First-principles data

We ran ωB97M-V/SMD//B3LYP-D4 on the hydrolytic cleavage of the Si-O bond in aqueous Si(CH3)(OH)2-OH (a cluster representing a low-k OSG dielectric) (3 further explicit waters, in pure water, associative path) (remark: this method missed its lab check; in ωB97M-V/SMD it lies below a neighboring minimum, so is no barrier from that side) and found that its Gibbs energy change at 25 °C on going from the separated reactants to transition state 1 (Si-O formation accompanied by 2 H transfers) is 111.9 kJ mol⁻¹ and its relative Gibbs energy of TS2 at 25 °C (Si-O cleavage and 2 H transfers, separated reactants set to zero) is 111.9 kJ mol⁻¹.
We ran LC-ωPBE-D3(BJ)/SMD//B3LYP-D4 on wet-chemical scission of the yttrium silicate model compound Y(OH)2(H2O)–OSi(OH)3 at its Y–O bond by aqueous H2O2 along a pathway that conserves the O–O bond (3 further explicit waters, etchant at 1 mol/L, a path on which the metal first binds the new group) (remark: this method missed its lab check; includes the metal's uptake of water; the metal may hold too few waters; forms with a further bridge, which can be much lower, were left out) and found that its G(TS1) − G(separated reactants) for Y–O bond formation with H transfer at 25 °C is -26.1 kJ mol⁻¹, its ΔG of the intermediate vs. separated reactants (bond intact, new ligand other than H2O on the metal, 25 °C) is -53.4 kJ mol⁻¹, its relative free energy of TS2 at 25 °C (Y-O cleavage, separated reactants taken as zero) is -18.2 kJ mol⁻¹ and its Gibbs free energy of the product complex relative to the separated reactants at 25 °C is -31.6 kJ mol⁻¹.
We ran PBE0-D3(BJ)/SMD//B3LYP-D4 on the aqueous cleavage of the Si-H bond of SiH(SiH3)F-H (a cluster model of silicon) by HF (3 further explicit waters, etchant at 1 mol/L, associative path) (remark: this method missed its lab check; in ωB97M-V/SMD it lies below a neighboring minimum, so is no barrier from that side) and found that its G(TS1) − G(separated reactants) for Si–F bond formation with H transfer at 25 °C is 27.9 kJ mol⁻¹.
When the wet-etch reaction in which aqueous NH2O⁻ breaks the Ge-Ge bond of germanium modeled as a GeH(OH)2-GeH3 cluster (3 further explicit waters, etchant at 1 mol/L, associative path) is calculated with ωB97M-V/SMD//B3LYP-D4 (remark: this method missed its lab check; no saddle was found, so a constrained structure stands in for it), the free energy of the Ge–O bond-forming transition state TS1 relative to the isolated reactants at 25 °C is 21.9 kJ mol⁻¹.
When the aqueous cleavage of the Si-O bond of Si(OH)F2-OSi(OH)3 (a cluster model of SiO2) by OH⁻ with N(CH3)4⁺ (3 further explicit waters, etchant at 1 mol/L, its parts already together, associative path) is calculated with r2SCAN-D4/SMD//B3LYP-D4 (remark: this method missed its lab check; in ωB97M-V/SMD it lies below a neighboring minimum, so is no barrier from that side), the free energy of the Si–O bond-forming transition state TS1 relative to the isolated reactants at 25 °C is -22.1 kJ mol⁻¹.
We ran DLPNO-CCSD(T)/CBS//B3LYP-D4 plus ωB97M-V/SMD solvation on the aqueous reaction between the OH⁻ anion and SiF3-CH2CH2SiH3 (a cluster analogue of SiC or SiCO) that breaks the Si–C linkage (3 further explicit waters, etchant at 1 mol/L, associative path) (remark: this method missed its lab check; no saddle was found, so a constrained structure stands in for it) and found that its G(TS1) − G(separated reactants) for Si–O bond formation with H transfer at 25 °C is 37.9 kJ mol⁻¹.
When Si-O bond cleavage in Si(OH)3-OH by H2PO4⁻ in aqueous solution (3 further explicit waters, etchant at 1 mol/L, associative path) is calculated with ωB97M-V/C-PCM//B3LYP-D4 (remark: this method missed its lab check), the free energy of the Si–O bond-forming transition state TS1 relative to the isolated reactants at 25 °C is 31.3 kJ mol⁻¹, the free-energy difference at 25 °C (first intermediate, an adduct, minus separated reactants) is 25.4 kJ mol⁻¹, the Gibbs free energy of TS2 (2 H transfers) relative to the separated reactants at 25 °C is 56.7 kJ mol⁻¹, the ΔG of the second intermediate vs. separated reactants (adduct, 25 °C) is 52.3 kJ mol⁻¹ and the Gibbs free energy of the third intermediate (adduct) relative to the separated reactants at 25 °C is 43.4 kJ mol⁻¹.
When peroxyacetic acid/HF oxidation of the Ge-Ge bond in GeH(GeH3)(OH)-GeH3, a cluster model of germanium, in water (3 further explicit waters, etchant at 1 mol/L, its parts already together, multistep oxidation) is calculated with ωB97M-V/SMD//B3LYP-D4 (remark: this method missed its lab check; the vibrations don't confirm a saddle), the G(TS1) − G(separated reactants) for Ge–O bond formation with H transfer at 25 °C is 43.8 kJ mol⁻¹.
We ran ωB97M-V/SMD//B3LYP-D4 on the Si-O hydrolysis step in acidic wet etching of SiO2 (modeled by the Si(OSiH3)(OH)2-OSiH3 cluster) with aqueous H3O⁺ (1 further explicit water, etchant at 1 mol/L, associative path) (remark: this method missed its lab check; in ωB97M-V/SMD it lies below a neighboring minimum, so is no barrier from that side; with so few waters the separated reactants lie too high, so the etchant seems too reactive) and found that its G(TS1) − G(separated reactants) for Si–O bond formation with H transfer at 25 °C is 75.7 kJ mol⁻¹.
We ran LC-ωPBE-D3(BJ)/SMD//B3LYP-D4 on H3PO4-mediated hydrolytic cleavage of the Si–Si bond of the silicon model cluster Si(SiH3)3-SiH3 in water (3 further explicit waters, etchant at 1 mol/L, associative path) (remark: this method missed its lab check; in ωB97M-V/SMD it lies below a neighboring minimum, so is no barrier from that side) and found that its Gibbs energy change at 25 °C on going from the separated reactants to transition state 1 (Si-O formation accompanied by 2 H transfers) is 151.7 kJ mol⁻¹ and its relative free energy of TS3 (2 H transfers, 25 °C, isolated reactants = 0) is 167.1 kJ mol⁻¹.
When Si–N bond scission in aqueous SiF3-NHCH3, a molecular model of SiCN, by H2O with the aid of H3PO4 (3 further explicit waters, etchant at 1 mol/L, associative path) is calculated with LC-ωPBE-D3(BJ)/SMD//B3LYP-D4 (remark: this method missed its lab check; no saddle was found, so a constrained structure stands in for it; in ωB97M-V/SMD it lies below a neighboring minimum, so is no barrier from that side), the free energy of the Si–O bond-forming transition state TS1 relative to the isolated reactants at 25 °C is 28.8 kJ mol⁻¹.
When HF2⁻-induced splitting of SiF3-OSiH3 (SiO2 model cluster) at its Si–O bond under aqueous conditions (1 further explicit water, etchant at 1 mol/L, associative path) is calculated with ωB97M-V/C-PCM//B3LYP-D4 (remark: this method missed its lab check; no saddle was found, so a constrained structure stands in for it; with so few waters the separated reactants lie too high, so the etchant seems too reactive), the G(TS1) − G(separated reactants) for Si–F bond formation with H transfer at 25 °C is 32.2 kJ mol⁻¹.
When the aqueous oxidation of the Si-H bond of Si(OSiH3)(SiH3)2-H (a cluster model of silicon's native oxide) by ClO⁻ (3 further explicit waters, etchant at 1 mol/L, multistep oxidation) is calculated with PBE0-D3(BJ)/SMD//B3LYP-D4 (remark: this method missed its lab check; no saddle was found, so a constrained structure stands in for it; in ωB97M-V/SMD it lies below a neighboring minimum, so is no barrier from that side), the free energy of the Si–O bond-forming transition state TS1 relative to the isolated reactants at 25 °C is 28.3 kJ mol⁻¹.
We ran r2SCAN-D4/SMD//B3LYP-D4 on acid hydrolysis with H3O⁺ of the Si–H bond of Si(SiH3)2F–H, a Si cluster model, in water (3 further explicit waters, etchant at 1 mol/L, associative path) (remark: this method missed its lab check; no saddle was found, so a constrained structure stands in for it; probably too high, as the hydronium must stay beside the bond) and found that its free energy of the Si–O bond-forming transition state TS1 relative to the isolated reactants at 25 °C is 75.8 kJ mol⁻¹.
We ran ωB97M-V/SMD//B3LYP-D4 on the aqueous cleavage of the Si-Cl bond of Si(SiH3)3-Cl (a cluster model of silicon after a halogen's etch) by HO2⁻ (keeping its O-O bond) (3 further explicit waters, etchant at 1 mol/L, associative path) (remark: this method missed its lab check; no saddle was found, so a constrained structure stands in for it) and found that its free energy of the Si–O bond-forming transition state TS1 relative to the isolated reactants at 25 °C is 15.7 kJ mol⁻¹.
When the aqueous cleavage of the Si-N bond of Si(NH2)F2-NHSiH3 (a cluster model of silicon nitride) by OH⁻ with N(CH3)4⁺ (3 further explicit waters, etchant at 1 mol/L, its parts already together, associative path) is calculated with r2SCAN-D4/SMD//B3LYP-D4 (remark: this method missed its lab check; the vibrations don't confirm a saddle), the G(TS1) − G(separated reactants) for Si–O bond formation with H transfer at 25 °C is 36.0 kJ mol⁻¹.
When the Al-O bond-breaking reaction in aqueous etching of Al silicate by the Cl⁻ ion (cluster model Al(OH)2(H2O)-OSi(OH)3) (3 further explicit waters, etchant at 1 mol/L, a path on which the metal first binds the new group) is calculated with ωB97M-V/C-PCM//B3LYP-D4 (remark: this method missed its lab check; includes the metal's uptake of water; the metal may hold too few waters; forms with a further bridge, which can be much lower, were left out), the G(TS1) − G(separated reactants) for Al–Cl bond formation with H transfer at 25 °C is 18.9 kJ mol⁻¹.
We ran LC-ωPBE-D3(BJ)/SMD//B3LYP-D4 on the aqueous cleavage of the Si-O bond of Si(OH)3-OAl(OH)3⁻ (a cluster model of a silicate of Al) by water (helped by H3PO4) (3 further explicit waters, etchant at 1 mol/L, associative path) (remark: this method missed its lab check; in ωB97M-V/SMD it lies below a neighboring minimum, so is no barrier from that side; includes the metal's uptake of water; the metal may hold too few waters; forms with a further bridge, which can be much lower, were left out) and found that its G(TS1) − G(separated reactants) for Si–O bond formation with H transfer at 25 °C is 49.8 kJ mol⁻¹ and its relative free energy of the second transition structure (H transfer) at 25 °C, with the sum of the isolated reactants set to zero is 42.9 kJ mol⁻¹.
When the aqueous oxidation of the Si-H bond of SiH3-H by ClO⁻ (3 further explicit waters, etchant at 1 mol/L, multistep oxidation) is calculated with ωB97M-V/SMD//B3LYP-D4 (remark: this method missed its lab check; no saddle was found, so a constrained structure stands in for it), the free energy of the Si–O bond-forming transition state TS1 relative to the isolated reactants at 25 °C is 57.7 kJ mol⁻¹.
We ran LC-ωPBE-D3(BJ)/SMD//B3LYP-D4 on the aqueous cleavage of the Si-O bond of Si((CH2)3NH2)(OH)2-OSiH3 (a cluster model of a low-k film or a silane's monolayer) by water (helped by H3PO4) (3 further explicit waters, etchant at 1 mol/L, associative path) (remark: this method missed its lab check; in ωB97M-V/SMD it lies below a neighboring minimum, so is no barrier from that side) and found that its G(TS1) − G(separated reactants) for Si–O bond formation with H transfer at 25 °C is 30.8 kJ mol⁻¹.
We ran LC-ωPBE-D3(BJ)/SMD//B3LYP-D4 on the aqueous cleavage of the Hf-N bond of Hf(NH2)3-NHHf(NH2)3 (a cluster model of a nitrogen-rich nitride of Hf) by H2O2 (keeping its O-O bond) (3 further explicit waters, etchant at 1 mol/L, a path on which the metal first binds the new group) (remark: this method missed its lab check; in ωB97M-V/SMD it lies below a neighboring minimum, so is no barrier from that side; includes the metal's uptake of water; the metal may hold too few waters; forms with a further bridge, which can be much lower, were left out) and found that its free energy of the Hf–O bond-forming transition state TS1 relative to the isolated reactants at 25 °C is -353.9 kJ mol⁻¹.
We ran ωB97M-V/C-PCM//B3LYP-D4 on water-induced Si–O bond scission in aqueous Si(OSiH3)(OH)2-OSiH3 (a molecular model of SiO2) (6 further explicit waters, in pure water, associative path) (remark: this method missed its lab check; in ωB97M-V/SMD it lies below a neighboring minimum, so is no barrier from that side) and found that its G(TS1) − G(separated reactants) for Si–O bond formation with H transfer at 25 °C is 81.6 kJ mol⁻¹ and its Gibbs free energy of TS3 (Si-O bond cleavage) relative to the separated reactants at 25 °C is 71.7 kJ mol⁻¹.
When the aqueous cleavage of the Si-O bond of Si(CH3)2(OH)-OSi(OH)3 (a cluster model of a low-k organosilicate) by F⁻ (3 further explicit waters, etchant at 1 mol/L, associative path) is calculated with ωB97M-V/SMD//B3LYP-D4 (remark: this method missed its lab check; no saddle was found, so a constrained structure stands in for it; in ωB97M-V/SMD it lies below a neighboring minimum, so is no barrier from that side), the free energy of the Si–F bond-forming transition state TS1 relative to the isolated reactants at 25 °C is 51.4 kJ mol⁻¹.
When Si-H bond cleavage in SiH(GeH3)2-H (SiGe cluster model) by aqueous NH2O⁻ (3 further explicit waters, etchant at 1 mol/L, associative path) is calculated with ωB97M-V/C-PCM//B3LYP-D4 (remark: this method missed its lab check; no saddle was found, so a constrained structure stands in for it), the free energy of the Si–O bond-forming transition state TS1 relative to the isolated reactants at 25 °C is 34.0 kJ mol⁻¹.
When the aqueous cleavage of the Si-N bond of SiF3-NHCH3 (a cluster model of SiCN) by F⁻ (3 further explicit waters, etchant at 1 mol/L, associative path) is calculated with PBE0-D3(BJ)/SMD//B3LYP-D4 (remark: this method missed its lab check; no saddle was found, so a constrained structure stands in for it), the free energy of the Si–F bond-forming transition state TS1 relative to the isolated reactants at 25 °C is 28.8 kJ mol⁻¹.
We ran ωB97M-V/SMD//B3LYP-D4 on the Si–H bond-breaking reaction of SiH(SiH3)F–H, a cluster model for Si, with F⁻(aq) (3 further explicit waters, etchant at 1 mol/L, associative path) (remark: this method missed its lab check; no saddle was found, so a constrained structure stands in for it) and found that its free energy of the Si–F bond-forming transition state TS1 relative to the isolated reactants at 25 °C is 30.3 kJ mol⁻¹.
When the Si-O hydrolysis step in acidic wet etching of SiGe (modeled by the Si(GeH3)3-OH cluster) with aqueous H3O⁺ (3 further explicit waters, etchant at 1 mol/L, associative path) is calculated with ωB97M-V/C-PCM//B3LYP-D4 (remark: this method missed its lab check; in ωB97M-V/SMD it lies below a neighboring minimum, so is no barrier from that side; probably too high, as the hydronium must stay beside the bond), the G(TS1) − G(separated reactants) for Si–O bond formation with H transfer at 25 °C is 73.1 kJ mol⁻¹ and the G_rel of transition state 2 (H transfer and Si–O bond rupture, 25 °C, zero at the isolated reactants) is 70.8 kJ mol⁻¹.
We ran r2SCAN-D4/SMD//B3LYP-D4 on the aqueous reaction SiF3-N(SiH3)2 + HF2⁻ (Si–N scission, SiN_x cluster model) (1 further explicit water, etchant at 1 mol/L, associative path) (remark: this method missed its lab check; no saddle was found, so a constrained structure stands in for it; in ωB97M-V/SMD it lies below a neighboring minimum, so is no barrier from that side; with so few waters the separated reactants lie too high, so the etchant seems too reactive) and found that its free energy of the Si–F bond-forming transition state TS1 relative to the isolated reactants at 25 °C is 28.3 kJ mol⁻¹.
We ran ωB97M-V/C-PCM//B3LYP-D4 on Ge–Si bond oxidation by aqueous H2O2/HCl in the Ge(OH)3-SiH3 cluster model of SiGe (3 further explicit waters, etchant at 1 mol/L, its parts already together, multistep oxidation) (remark: this method missed its lab check; no saddle was found, so a constrained structure stands in for it) and found that its Gibbs energy of the first transition state relative to the separated reactants (Si-O forms, Ge-Si breaks and H transfer, 25 °C) is 27.2 kJ/mol and its Gibbs free energy of TS3 (Si-O bond cleavage) relative to the separated reactants at 25 °C is -14.7 kJ mol⁻¹.
We ran LC-ωPBE-D3(BJ)/SMD//B3LYP-D4 on silicon–chlorine bond cleavage by HF in aqueous media on a halogen-etched silicon surface modeled as a Si(SiH3)3–Cl cluster (3 further explicit waters, etchant at 1 mol/L, associative path) (remark: this method missed its lab check) and found that its G(TS1) − G(separated reactants) for Si–F bond formation with H transfer at 25 °C is 28.1 kJ mol⁻¹, its free energy ΔG of the reaction intermediate referenced to infinitely separated reactants (adduct, 25 °C) is 17.3 kJ mol⁻¹ and its Gibbs free energy of the product complex relative to the separated reactants at 25 °C is 2.8 kJ mol⁻¹.
We ran r2SCAN-D4/SMD//B3LYP-D4 on the aqueous reaction SiF3-N(SiH3)2 + OH⁻ (Si–N scission, SiN_x cluster model) (4 further explicit waters, etchant at 1 mol/L, associative path) (remark: this method missed its lab check; no saddle was found, so a constrained structure stands in for it; in ωB97M-V/SMD it lies below a neighboring minimum, so is no barrier from that side) and found that its free energy of the Si–O bond-forming transition state TS1 relative to the isolated reactants at 25 °C is 29.4 kJ mol⁻¹.
When the wet-etch step in which HF and H3O⁺ in water jointly break the Sn-O bond of the SnO2 cluster model Sn(OH)F2-OSn(OH)3 (3 further explicit waters, etchant at 1 mol/L, its parts already together, a path on which the metal first binds the new group) is calculated with r2SCAN-D4/SMD//B3LYP-D4 (remark: this method missed its lab check; the vibrations don't confirm a saddle; includes the metal's uptake of water; the metal may hold too few waters; forms with a further bridge, which can be much lower, were left out), the G(TS1) − G(separated reactants) for Sn–F bond formation with H transfer at 25 °C is -110.5 kJ mol⁻¹.